Task: estimate the GGA-PBEsol result for polar orthorhombic ZrO2 (space group Pca2_1) with 6.25% of the cations replaced by In and 6.25% by Nb (stress-free, one quasi-random Zr28In2Nb2O64 cell).
Answer: average clamped static dielectric constant 27.0, static dielectric constant along the long a axis at fixed strain 23.1, clamped static relative permittivity along b 29.6 and κ along the polar axis c (static, fixed strain) 28.3

Task: estimate the DFT-LDA result for polar orthorhombic (Pca2_1) HfO2, Y on 12.5% of cation sites, Ce on 6.25% of cation sites, compensating O vacancies on 3.12% of O sites (stress-free, one quasi-random Hf26Y4Ce2O62 cell) (remark: the polar phase is strongly distorted).
Answer: average clamped static dielectric constant 26.1, static dielectric constant along the long a axis at fixed strain 21.1, clamped static relative permittivity along b 27.4 and κ along the polar axis c (static, fixed strain) 29.6

Task: estimate the DFT-LDA result for monoclinic (P21/c) HfO2 with Pr on 12.5% of the cation sites and compensating vacancies on 3.12% of the O sites (stress-free, one quasi-random Hf28Pr4O62 cell).
Answer: average clamped static dielectric constant 17.9, minimum principal value of the static relative permittivity tensor at fixed strain 15.3, intermediate principal value of the clamped static dielectric tensor 18.4 and largest principal static εr at constant strain 19.9

Q: What does r2SCAN meta-GGA give for monoclinic (P21/c) ZrO2 with Sr on 3.12% of the cation sites and compensating vacancies on 1.56% of the O sites (clamped to the polar phase's (001) plane at +3% biaxial strain, in its own lowest orientation, one quasi-random Zr31SrO63 cell) (remark: not checked against measurements)?
A: The average clamped static dielectric constant is 20.8, the out-of-plane static dielectric constant at constant strain, long and twofold axes lying in the film plane is 22.5, the one third of the trace of the optical dielectric tensor is 4.77, the minimum principal value of the static relative permittivity tensor at fixed strain is 17.8, the intermediate principal value of the clamped static dielectric tensor is 22.0 and the largest principal static εr at constant strain is 22.6.

Task: estimate the GGA-PBEsol result for polar orthorhombic (Pca21) Hf0.5Zr0.5O2 with Ti on 6.25% of the cation sites ((001) film at +1% biaxial strain, one quasi-random Hf15Zr15Ti2O64 cell) (remark: not checked against measurements).
Answer: average clamped static dielectric constant 28.1, εzz^S (static, z along the film normal) 28.8, one third of the trace of the optical dielectric tensor 5.45, static dielectric constant along the long a axis at fixed strain 23.8, clamped static relative permittivity along b 31.5 and κ along the polar axis c (static, fixed strain) 28.8

Q: What does r2SCAN+rVV10 give for polar orthorhombic (Pca21) Hf0.5Zr0.5O2 with Sc on 12.5% of the cation sites and compensating vacancies on 3.12% of the O sites ((001) film at +2% biaxial strain, one quasi-random Hf14Zr14Sc4O62 cell) (remark: not checked against measurements)?
A: The average clamped static dielectric constant is 27.3, the εzz^S (static, z along the film normal) is 33.0, the one third of the trace of the optical dielectric tensor is 4.79, the static dielectric constant along the long a axis at fixed strain is 21.0, the clamped static relative permittivity along b is 28.0 and the κ along the polar axis c (static, fixed strain) is 33.0.

Q: What does GGA-PBEsol give for polar orthorhombic (Pca2_1) ZrO2, Al on 6.25% of cation sites, Ga on 6.25% of cation sites, compensating O vacancies on 3.12% of O sites (stress-free, one quasi-random Zr28Al2Ga2O62 cell) (remark: the polar phase is strongly distorted)?
A: The average clamped static dielectric constant is 29.4, the static dielectric constant along the long a axis at fixed strain is 21.7, the clamped static relative permittivity along b is 30.2 and the κ along the polar axis c (static, fixed strain) is 36.4.

Q: What does r2SCAN meta-GGA give for m-phase HfO2 (P21/c) containing aluminum at 6.25% and niobium at 6.25% of all cations (clamped to the polar phase's (001) plane at 0% biaxial strain, in its own lowest orientation, one quasi-random Hf28Al2Nb2O64 cell) (remark: not checked against measurements)?
A: The average clamped static dielectric constant is 19.1, the out-of-plane static permittivity at fixed strain, long axis along the film normal and twofold axis in plane is 15.9, the one third of the trace of the optical dielectric tensor is 4.64, the minimum principal value of the static relative permittivity tensor at fixed strain is 15.6, the intermediate principal value of the clamped static dielectric tensor is 20.5 and the largest principal static εr at constant strain is 21.1.

Task: estimate the DFT-LDA result for polar orthorhombic (Pca21) ZrO2 with Gd on 12.5% of the cation sites and compensating vacancies on 3.12% of the O sites ((001) film at 0% biaxial strain, one quasi-random Zr28Gd4O62 cell) (remark: not checked against measurements; a more distorted form of the stress-free polar phase is lower).
Answer: average clamped static dielectric constant 31.6, εzz^S (static, z along the film normal) 47.1, one third of the trace of the optical dielectric tensor 5.30, static dielectric constant along the long a axis at fixed strain 20.8, clamped static relative permittivity along b 27.0 and κ along the polar axis c (static, fixed strain) 47.1

Task: estimate the r2SCAN+rVV10 with PBEsol's Born charges and ε∞ result for a rutile cell of 8 TiO2 formula units in which hafnium replaces 1 of the titanium atoms ((001) film at +2% biaxial strain, space group C2, the ideal rutile cell's axes a ≤ b, single domain at 0 K and fixed strain) (remark: this method missed its lab check; functionals disagree on how polar it is; the cell is polar, so this may be a frozen ferroelectric's response; undoped rutile TiO2 comes out much too soft).
Answer: average static dielectric constant 213, total (electronic + ionic) out-of-plane dielectric constant 188, static κ along the a axis 225, b-axis static dielectric constant 225 and εc(0) 188

Task: estimate the DFT-LDA result for perovskite PbTiO3 ((001) film at +1% biaxial strain, space group Amm2, pseudocubic axes a ≤ b, single domain at 0 K and fixed strain) (remark: the same calculation in r2SCAN+rVV10 missed its lab check; the cell is polar, so this may be a frozen ferroelectric's response).
Answer: average static dielectric constant 256, total (electronic + ionic) out-of-plane dielectric constant 265, static κ along the a axis 252, b-axis static dielectric constant 252 and εc(0) 265

Q: What does r2SCAN+rVV10 give for 6.25 cat.% Y + 6.25 cat.% Sc co-doped tetragonal ZrO2 (P42/nmc) with compensating O vacancies on 3.12% of O sites (stress-free, one quasi-random Zr28Y2Sc2O62 cell) (remark: this method missed its lab check)?
A: The average clamped static dielectric constant is 33.9, the minimum principal value of the static relative permittivity tensor at fixed strain is 25.5, the intermediate principal value of the clamped static dielectric tensor is 33.1 and the largest principal static εr at constant strain is 43.2.

Task: estimate the GGA-PBEsol result for tetragonal P42/nmc ZrO2 containing 12.5 substitutional Ge atoms per 100 cation sites (dopants successively filling adjacent cation sheets normal to the polar phase's [100] direction) (stress-free, Zr28Ge4O64 cell) (remark: the same calculation in r2SCAN+rVV10 missed its lab check; the tetragonal cell is distorted, and is tetragonal only on average).
Answer: average clamped static dielectric constant 37.8, minimum principal value of the static relative permittivity tensor at fixed strain 21.6, intermediate principal value of the clamped static dielectric tensor 45.1 and largest principal static εr at constant strain 46.7

Task: estimate the GGA-PBEsol result for m-phase HfO2 (P21/c) containing scandium at 3.12% and tantalum at 3.12% of all cations (stress-free, one quasi-random Hf30ScTaO64 cell).
Answer: average clamped static dielectric constant 18.5, minimum principal value of the static relative permittivity tensor at fixed strain 15.1, intermediate principal value of the clamped static dielectric tensor 19.1 and largest principal static εr at constant strain 21.2

Task: estimate the HSE06 hybrid DFT result for polar orthorhombic HfO2 (space group Pca2_1) with 6.25% of the cations replaced by In and 6.25% by Nb (stress-free, one quasi-random Hf28In2Nb2O64 cell).
Answer: average clamped static dielectric constant 21.9, static dielectric constant along the long a axis at fixed strain 19.1, clamped static relative permittivity along b 23.9 and κ along the polar axis c (static, fixed strain) 22.7

Task: estimate the DFT-LDA result for monoclinic HfO2, space group P21/c, with Si substituted on 18.8% of the cation sublattice (stress-free, one quasi-random Hf26Si6O64 cell).
Answer: average clamped static dielectric constant 18.1, minimum principal value of the static relative permittivity tensor at fixed strain 15.3, intermediate principal value of the clamped static dielectric tensor 18.2 and largest principal static εr at constant strain 20.9

Task: estimate the HSE06 hybrid DFT result for tetragonal (P42/nmc) ZrO2 with Cr on 6.25% of the cation sites and compensating vacancies on 1.56% of the O sites (stress-free, one quasi-random Zr30Cr2O63 cell) (remark: the same calculation in r2SCAN+rVV10 missed its lab check; the tetragonal cell is distorted, and is tetragonal only on average).
Answer: average clamped static dielectric constant 42.3, minimum principal value of the static relative permittivity tensor at fixed strain 19.6, intermediate principal value of the clamped static dielectric tensor 49.4 and largest principal static εr at constant strain 57.9

Task: estimate the GGA-PBEsol result for vacancy-compensated Sc-doped Pca2₁ Hf0.25Zr0.75O2, Sc on 6.25% of cation sites and vacancies on 1.56% of O sites (stress-free, one quasi-random Zr23Hf7Sc2O63 cell).
Answer: average clamped static dielectric constant 25.2, static dielectric constant along the long a axis at fixed strain 21.8, clamped static relative permittivity along b 26.9 and κ along the polar axis c (static, fixed strain) 26.8

Task: estimate the DFT-LDA result for perovskite CaHfO3 ((110) film at -2% biaxial strain, space group Pnma, pseudocubic axes a ≤ b, single domain at 0 K and fixed strain) (remark: not checked against measurements).
Answer: average static dielectric constant 25.2, total (electronic + ionic) out-of-plane dielectric constant 23.9, static κ along the a axis 23.5, b-axis static dielectric constant 23.5 and εc(0) 28.6

Q: What does r2SCAN meta-GGA give for P42/nmc-phase HfO2 whose cation sites are 6.25% Gd and whose O sites are 1.56% vacant, the vacancies compensating the dopant (stress-free, one quasi-random Hf30Gd2O63 cell) (remark: the same calculation in r2SCAN+rVV10 missed its lab check; the tetragonal cell is distorted, and is tetragonal only on average; the cell is held, and may deform if free; functionals disagree widely)?
A: The average clamped static dielectric constant is 28.5, the minimum principal value of the static relative permittivity tensor at fixed strain is 22.0, the intermediate principal value of the clamped static dielectric tensor is 30.0 and the largest principal static εr at constant strain is 33.6.

Task: estimate the r2SCAN+rVV10 with PBEsol's Born charges and ε∞ result for oxygen-deficient Ga-doped rutile TiO2 (2 Ti-site Ga and 1 O vacancy in 8 f.u.) (lowest arrangement found, (110) film clamped to the lattice of RuO2, space group P1, the ideal rutile cell's axes a ≤ b, single domain at 0 K and fixed strain) (remark: this method missed its lab check; for one orientation of the dopants; the cell is polar, so this may be a frozen ferroelectric's response; undoped rutile TiO2 comes out much too soft).
Answer: average static dielectric constant 76.6, total (electronic + ionic) out-of-plane dielectric constant 82.4, static κ along the a axis 63.1, b-axis static dielectric constant 88.7 and εc(0) 77.9

Q: What does GGA-PBEsol give for polar orthorhombic (Pca21) Hf0.5Zr0.5O2 with Al on 12.5% of the cation sites, Ti on 6.25% of the cation sites and compensating vacancies on 3.12% of the O sites (stress-free, one quasi-random Hf13Zr13Al4Ti2O62 cell) (remark: a more distorted form of the stress-free polar phase is lower)?
A: The average clamped static dielectric constant is 25.4, the static dielectric constant along the long a axis at fixed strain is 21.1, the clamped static relative permittivity along b is 27.2 and the κ along the polar axis c (static, fixed strain) is 28.0.

Task: estimate the r2SCAN+rVV10 result for polar orthorhombic (Pca21) ZrO2 with Nb on 6.25% of the cation sites and N on 3.12% of the anion sites (stress-free, one quasi-random Zr30Nb2O62N2 cell).
Answer: average clamped static dielectric constant 26.4, static dielectric constant along the long a axis at fixed strain 21.7, clamped static relative permittivity along b 28.2 and κ along the polar axis c (static, fixed strain) 29.3

Task: estimate the r2SCAN+rVV10 result for vacancy-compensated Mg-doped Pca2₁ Hf0.5Zr0.5O2, Mg on 9.38% of cation sites and vacancies on 4.69% of O sites (stress-free, one quasi-random Zr15Hf14Mg3O61 cell).
Answer: average clamped static dielectric constant 24.9, static dielectric constant along the long a axis at fixed strain 20.0, clamped static relative permittivity along b 24.5 and κ along the polar axis c (static, fixed strain) 30.3

Q: What does GGA-PBEsol give for anatase TiO2 with 4 Al for Ti and 2 O vacancies in 8 formula units (lowest arrangement found, stress-free, space group P1, the ideal anatase cell's axes a ≤ b, single domain at 0 K and fixed strain) (remark: the same calculation in r2SCAN+rVV10 missed its lab check; the anatase cell is probably only metastable; the anatase cell is partly reconstructed)?
A: The average static dielectric constant is 15.3, the static κ along the a axis is 11.4, the b-axis static dielectric constant is 17.9 and the εc(0) is 16.5.

Q: What does r2SCAN+rVV10 give for vacancy-compensated Er-doped Pca2₁ ZrO2, Er on 6.25% of cation sites and vacancies on 1.56% of O sites (stress-free, one quasi-random Zr30Er2O63 cell)?
A: The average clamped static dielectric constant is 25.2, the static dielectric constant along the long a axis at fixed strain is 21.1, the clamped static relative permittivity along b is 26.3 and the κ along the polar axis c (static, fixed strain) is 28.1.

Q: What does r2SCAN+rVV10 give for tetragonal (P42/nmc) Hf0.5Zr0.5O2 with Mo on 12.5% of the cation sites and compensating vacancies on 6.25% of the cation sites (stress-free, one quasi-random Zr14Hf12Mo4O64 cell) (remark: this method missed its lab check; the tetragonal cell is distorted, and is tetragonal only on average)?
A: The average clamped static dielectric constant is 31.9, the minimum principal value of the static relative permittivity tensor at fixed strain is 24.0, the intermediate principal value of the clamped static dielectric tensor is 33.4 and the largest principal static εr at constant strain is 38.2.

Task: estimate the GGA-PBEsol result for Hf0.5Zr0.5O2 (Pca2₁) ((111) film at +2% biaxial strain, one quasi-random Hf16Zr16O64 cell) (remark: not checked against measurements).
Answer: average clamped static dielectric constant 26.9, εzz^S (static, z along the film normal) 25.2, one third of the trace of the optical dielectric tensor 5.32, static dielectric constant along the long a axis at fixed strain 22.6, clamped static relative permittivity along b 29.8 and κ along the polar axis c (static, fixed strain) 28.1

Q: What does GGA-PBEsol give for P42/nmc-phase Hf0.5Zr0.5O2 whose cation sites are 6.25% Al and whose O sites are 1.56% vacant, the vacancies compensating the dopant (clamped to the polar phase's (111) plane at +2% biaxial strain, in its own lowest orientation, one quasi-random Hf15Zr15Al2O63 cell) (remark: the same calculation in r2SCAN+rVV10 missed its lab check; the tetragonal cell is distorted, and is tetragonal only on average)?
A: The average clamped static dielectric constant is 43.8, the clamped out-of-plane static dielectric constant, with the fourfold axis tilted about 55° from the normal is 37.7, the minimum principal value of the static relative permittivity tensor at fixed strain is 19.5, the intermediate principal value of the clamped static dielectric tensor is 43.9 and the largest principal static εr at constant strain is 68.1.

Task: estimate the GGA-PBEsol result for monoclinic (P21/c) ZrO2 with uncompensated vacancies on 3.12% of the O sites (clamped to the polar phase's (001) plane at 0% biaxial strain, in its own lowest orientation, Zr32O62 cell) (remark: not checked against measurements).
Answer: average clamped static dielectric constant 21.3, out-of-plane static permittivity at fixed strain, long axis along the film normal and twofold axis in plane 17.3, one third of the trace of the optical dielectric tensor 6.15, minimum principal value of the static relative permittivity tensor at fixed strain 17.1, intermediate principal value of the clamped static dielectric tensor 22.8 and largest principal static εr at constant strain 23.9

Task: estimate the GGA-PBEsol result for Dy-doped monoclinic ZrO2 (P21/c) with Dy on 6.25% of cation sites and charge-compensating vacancies on 1.56% of O sites (stress-free, one quasi-random Zr30Dy2O63 cell).
Answer: average clamped static dielectric constant 20.2, minimum principal value of the static relative permittivity tensor at fixed strain 17.1, intermediate principal value of the clamped static dielectric tensor 20.8 and largest principal static εr at constant strain 22.7

Q: What does r2SCAN+rVV10 give for vacancy-compensated Sm-doped Pca2₁ Hf0.5Zr0.5O2, Sm on 18.8% of cation sites and vacancies on 4.69% of O sites (stress-free, one quasi-random Hf13Zr13Sm6O61 cell) (remark: the polar phase is strongly distorted; a more distorted form of the stress-free polar phase is lower)?
A: The average clamped static dielectric constant is 26.8, the static dielectric constant along the long a axis at fixed strain is 21.4, the clamped static relative permittivity along b is 25.1 and the κ along the polar axis c (static, fixed strain) is 33.9.